Calculated properties

Task: estimate the PBEsol result for Ge7Si in Pm.
Answer: calculated occupied-unoccupied gap 0.000 eV